Cu2MgSnTe4 (#121) | AFQMC on cohesion (with the RPA's size correction) | cohesive energy from auxiliary-field quantum Monte Carlo 3.11 eV atom⁻¹ | correlation share of E_coh 50.8 %
PbZn2F6 (P-31m) | AFQMC on cohesion (with the RPA's size correction) | cohesive energy from auxiliary-field quantum Monte Carlo 3.81 eV atom⁻¹ | correlation share of E_coh 31.1 %